Simulation summary

Σ3 (112) symmetric tilt grain boundary about the [1-10] axis in CsCl-type NiAl, with Mn substituting for Ni, 2.49 solute atoms per nm² by r2SCAN + Landauer transport (remark: this method missed its lab check on pure metals' clean boundaries; what a magnetic solute adds depends strongly on the functional; may not be converged) → change in specific resistance relative to the clean grain boundary 0.176 fΩ m², specific resistance 0.467 fΩ m², average electron reflection coefficient 32.9 %, area-normalised Landauer conductance, G/A 0.7034 ×10¹⁵ S/m²
Mn at the Σ5 (310)[001] symmetric tilt grain boundary in fcc Cu, substituting for Cu, 1.24 solute atoms per nm² by PBEsol + Landauer transport (remark: the same calculation in r2SCAN missed its lab check on pure metals' clean boundaries; the functionals differ widely on the added resistance; what a magnetic solute adds depends strongly on the functional; may not be converged) → change in specific resistance relative to the clean grain boundary 0.029 fΩ m², specific resistance 0.181 fΩ m², average electron reflection coefficient 17.2 %, area-normalised Landauer conductance, G/A 0.9503 ×10¹⁵ S/m²
Sn solute at the Σ5 (210)[001] STGB in bcc Mo, substituting for Mo, 1.13 solute atoms per nm² by r2SCAN + Landauer transport (remark: this method missed its lab check on pure metals' clean boundaries; may not be converged) → change in specific resistance relative to the clean grain boundary 0.043 fΩ m², specific resistance 0.988 fΩ m², average electron reflection coefficient 54.5 %, area-normalised Landauer conductance, G/A 0.5514 ×10¹⁵ S/m²
Ag at the Σ5 (210)[001] symmetric tilt grain boundary in fcc Ir, substituting for Ir, 6.05 solute atoms per nm² by r2SCAN + Landauer transport (remark: this method missed its lab check on pure metals' clean boundaries; may not be converged) → change in specific resistance relative to the clean grain boundary 0.387 fΩ m², specific resistance 0.843 fΩ m², average electron reflection coefficient 63.4 %, area-normalised Landauer conductance, G/A 0.7516 ×10¹⁵ S/m²
Cu_Si at the (112)[1-10] STGB in C11b MoSi2, 4.89 solute atoms per nm² by r2SCAN + Landauer transport (remark: this method missed its lab check on pure metals' clean boundaries; may not be converged; sensitive to the cell, as the crystal has few channels) → change in specific resistance relative to the clean grain boundary 4.5 fΩ m², specific resistance 19.4 fΩ m², average electron reflection coefficient 71.6 %, area-normalised Landauer conductance, G/A 0.03694 ×10¹⁵ S/m²
Si at a (20-21)[1-210] STGB in hcp Ru, substituting for Ru, 4.18 solute atoms per nm² by r2SCAN + Landauer transport (remark: this method missed its lab check on pure metals' clean boundaries; may not be converged) → change in specific resistance relative to the clean grain boundary 0.223 fΩ m², specific resistance 0.689 fΩ m², average electron reflection coefficient 50.9 %, area-normalised Landauer conductance, G/A 0.7381 ×10¹⁵ S/m²
Cl at the Σ9 (221)[1-10] symmetric tilt grain boundary in fcc Rh, substituting for Rh, 1.15 solute atoms per nm² by r2SCAN + Landauer transport (remark: this method missed its lab check on pure metals' clean boundaries; may not be converged) → change in specific resistance relative to the clean grain boundary 0.036 fΩ m², specific resistance 0.440 fΩ m², average electron reflection coefficient 49.8 %, area-normalised Landauer conductance, G/A 1.133 ×10¹⁵ S/m²
substitutional Cl on the Al site at the Σ5(310)[001] symmetric tilt grain boundary of CsCl-type RuAl, 1.18 solute atoms per nm² by r2SCAN + Landauer transport (remark: this method missed its lab check on pure metals' clean boundaries; may not be converged) → change in specific resistance relative to the clean grain boundary 0.050 fΩ m², specific resistance 2.43 fΩ m², average electron reflection coefficient 76.1 %, area-normalised Landauer conductance, G/A 0.3129 ×10¹⁵ S/m²
Mn substituting for Cu at the (211) twin boundary in θ-CuAl2, 2.71 solute atoms per nm² by PBEsol + Landauer transport (remark: the same calculation in r2SCAN missed its lab check on pure metals' clean boundaries; may include another fault beside the boundary; what a magnetic solute adds depends strongly on the functional; the functionals differ on the solute's moment; may not be converged) → change in specific resistance relative to the clean grain boundary 0.236 fΩ m², specific resistance 1.10 fΩ m², average electron reflection coefficient 52.1 %, area-normalised Landauer conductance, G/A 0.4728 ×10¹⁵ S/m²
interstitial F at the Σ5 (310)[001] symmetric tilt grain boundary in fluorite CoSi2, 1.12 solute atoms per nm² by LAK + Landauer transport (remark: the same calculation in r2SCAN missed its lab check on pure metals' clean boundaries; a lower structure may exist; may not be converged) → change in specific resistance relative to the clean grain boundary 0.78 fΩ m², specific resistance 3.25 fΩ m², average electron reflection coefficient 71.9 %, area-normalised Landauer conductance, G/A 0.2212 ×10¹⁵ S/m²
MnP-type NiSi (110) twin boundary with Ti in place of Si, 2.94 solute atoms per nm² by LAK + Landauer transport (remark: the same calculation in r2SCAN missed its lab check on pure metals' clean boundaries; may not be converged) → change in specific resistance relative to the clean grain boundary 0.58 fΩ m², specific resistance 1.77 fΩ m², average electron reflection coefficient 51.5 %, area-normalised Landauer conductance, G/A 0.2908 ×10¹⁵ S/m²
interstitial F at the Σ11 (113)[1-10] symmetric tilt grain boundary in L12 Al3Sc, 0.9 solute atoms per nm² by PBEsol + Landauer transport (remark: the same calculation in r2SCAN missed its lab check on pure metals' clean boundaries; may not be converged) → change in specific resistance relative to the clean grain boundary -0.16 fΩ m², specific resistance 1.56 fΩ m², average electron reflection coefficient 47.2 %, area-normalised Landauer conductance, G/A 0.3033 ×10¹⁵ S/m²
Si substituting for Ti at the asymmetric 82° grain boundary (-1 3 -2)/(-1 0 1) in C54 TiSi2, lowest arrangement found, 4.97 antisite atoms per nm², with a the shortest axis and c the longest by LAK + Landauer transport (remark: the same calculation in r2SCAN missed its lab check on pure metals' clean boundaries; includes any change in the boundary's own structure) → change in specific resistance relative to the clean grain boundary 0.54 fΩ m²